DFT results

W2V2S5Te3 in Pm, point defect S_{W}^{×} (3-fold site), 24-atom supercell, referenced to the pure elements | HSE06+D3(BJ) (remark: doubtful: it includes the strain energy of another functional's geometry) | defect formation energy: 2.57 eV
Sr2Pd4GeBi3 in P-4m2, point defect V_{Bi}^{×} (5-fold site), 30-atom supercell, referenced to the pure elements | HSE06 hybrid DFT (remark: doubtful: it includes the strain energy of another functional's geometry) | defect formation energy: 2.19 eV